* F at an interstitial site near the interface between (001)-oriented silicon and its SiO$_{2}$ overlayer in model 2, 1.3 Å deep in the Si from interface 1, bonds to 2 Si at charge +1 vs. 1 Si at charge -1: r²SCAN (remark: one site in one model; includes a wider rearrangement of the stack; its rebonding leaves an atom further out short of a bond; the defect moves or rebonds away from this site; its depth differs with its charge; the same calculation in HSE06 missed its lab check) thermodynamic transition level ε(+1/-1) relative to the Si valence band maximum 0.27 eV
* Si-site P complexed with H in the vicinity of the Si(001)–HfSiO$_{4}$ interface, 3.2 Å beneath the top (001) surface of Si in contact with HfSiO$_{4}$, interface 1: r²SCAN (remark: one site in one model; one charge is only metastable; its depth differs with its charge; the same calculation in HSE06 missed its lab check) thermodynamic transition level ε(+2/+1) relative to the Si valence band maximum 1.11 eV, thermodynamic transition level ε(+1/0) relative to the Si valence band maximum -0.45 eV